Calculated properties

When Al substituting for Cd in CdZn2S3 (P3m1) (1 in 4) is calculated with DFT-r2SCAN, the substitution energy E_sub is 0.3 eV.
When Zr substituting for Ti (site 2 of 3) in orthorhombic Pt₄Ti₄Ge₃Si (Amm2) (on 1 of 8 sublattice sites) is calculated with MACE-MPA-0+D3(BJ) (machine-learned potential), the substitution energy E_sub is -0.3 eV.
We ran DFT-r2SCAN on Te substituting for As in In2Al2P3As (Pm) (1 in 4) (remark: doubtful) and found that its substitution energy E_sub is 1.3 eV.
When Se substituting for F (next to 2 Cs and 4 Rb) in orthorhombic RbCs₂F₃ (Fmmm) (-1.2% biaxial strain in the (110) plane (cubic {100}), 1 in 15 substituted) is calculated with DFT-PBE, the substitution energy E_sub is 5.0 eV.
We ran DFT-PBEsol on Te substituting for Sb (next to 2 Ga and 2 In) in triclinic ordered In₀.₅Ga₀.₅Sb (P1) (on 1 of 18 sublattice sites) (remark: doubtful) and found that its substitution energy E_sub is -0.2 eV.
When S substituting for C (next to 3 Nb and 3 Ti) in Ti3NbAl2C2 (P3m1) (1 in 8) is calculated with SevenNet-l3i5 (machine-learned potential), the substitution energy E_sub is 0.2 eV.
When In substituting for Mg (next to 3 Ge and 9 Mg) in rhombohedral Mg₅Ge (R32) (on 1 of 20 sublattice sites) is calculated with RPBE (remark: doubtful: it includes the strain energy of another functional's geometry), the substitution energy E_sub is -0.1 eV.
We ran r2SCAN+rVV10+SOC on In substituting for Si in CaF2-type CoSi₂ (on 1 of 16 sublattice sites) (remark: doubtful: it includes the strain energy of another functional's geometry) and found that its substitution energy E_sub is 2.1 eV.
We ran DFT (LDA) on Zn substituting for Ga in orthorhombic AlGaNP (Pmm2) (on 1 of 8 sublattice sites) and found that its substitution energy E_sub is 0.6 eV.
When Te substituting for Sb in InAlPSb (R3m) (1 in 7) is calculated with DFT-PBE, the substitution energy E_sub is -0.1 eV.
When Cu substituting for Pd (9-fold site) in hexagonal PdCeMg (P6̄2m) (on 1 of 9 sublattice sites) is calculated with DFT-PBEsol, the substitution energy E_sub is 1.4 eV.
We ran PET-OMat-S (machine-learned potential) on In substituting for Pt (site 3 of 3) in trigonal Pt₃Se₄Te₂ (P3m1) (on 1 of 12 sublattice sites) (remark: doubtful: it includes the strain energy of another functional's geometry) and found that its substitution energy E_sub is 0.0 eV.
When In substituting for Mo (site 2 of 2) in trigonal MoTiN₂ (P3m1) (on 1 of 8 sublattice sites) is calculated with DFT-PBEsol, the substitution energy E_sub is 3.8 eV.
When Sb substituting for Ta in rhombohedral TaTiCN (R3m) (on 1 of 7 sublattice sites) is calculated with PET-OMat-S (machine-learned potential), the substitution energy E_sub is 6.3 eV.
We ran DFT-PBE on Cu substituting for Zn (site 3 of 3) in trigonal ZnCdSSe (P3m1) (on 1 of 9 sublattice sites) (remark: doubtful: it includes the strain energy of another functional's geometry) and found that its substitution energy E_sub is 1.8 eV.
When Bi substituting for W in trigonal MoWSe₃Te (P3m1) (on 1 of 4 sublattice sites) is calculated with rVV10 (remark: doubtful: it includes the strain energy of another functional's geometry), the substitution energy E_sub is 3.5 eV.
When Ta substituting for W in cubic ReWO₆ (Fm3̄m) (on 1 of 4 sublattice sites) is calculated with DFT-PBE (remark: doubtful), the substitution energy E_sub is -1.5 eV.
We ran DFT-PBEsol on Se substituting for Te in BeTe (F-43m) (1 in 16) and found that its substitution energy E_sub is -0.7 eV.
We ran PET-OMAD-S+D3(BJ) (machine-learned potential) on K substituting for Ba (7-fold site) in orthorhombic AlBa₃As₃ (Cmce) (on 1 of 12 sublattice sites) and found that its substitution energy E_sub is 1.6 eV.
When In substituting for Sn (site 3 of 3) in monoclinic Sn₃HfS₇Se (Pm) (on 1 of 6 sublattice sites) is calculated with PET-MAD-S 1.6+D3(BJ) (machine-learned potential), the substitution energy E_sub is 0.4 eV.
When Bi substituting for Mg (site 2 of 2) in tetragonal SnMg₂SiN₄ (I4̄) (on 1 of 8 sublattice sites) is calculated with DFT-PBEsol (remark: doubtful: it includes the strain energy of another functional's geometry), the substitution energy E_sub is 5.1 eV.
When As substituting for Se (next to 2 Ge and 1 Sn) in monoclinic SnGe₃SSe₃ (Pm) (on 1 of 12 sublattice sites) is calculated with DFT-PBE (remark: doubtful: it includes the strain energy of another functional's geometry), the substitution energy E_sub is 1.4 eV.
We ran DFT-r2SCAN on Cl substituting for S (site 3 of 4) in rhombohedral Al₂Zn₃S₆ (R3) (on 1 of 18 sublattice sites) and found that its substitution energy E_sub is 1.8 eV.
We ran r2SCAN+rVV10 on Li substituting for Cu in CuS (P42/mmc) (1 in 16) (remark: doubtful: it includes the strain energy of another functional's geometry) and found that its substitution energy E_sub is -1.4 eV.